With hybrid DFT (HSE06), we obtain for the F–Zn complex (FN–ZnGa) in GaN (charge 0, spin 1/2, about C1 symmetry, nucleus: Ga with 3 N at 1.95 to 1.96 Å, with the most spin) (remark: this charge is never the stable one; the isotropic part lacks core polarization) a gallium-69 contact hyperfine constant of 2175 MHz and a ⁶⁹Ga anisotropic hyperfine parameter b (A∥ = a + 2b) of 87.5 MHz.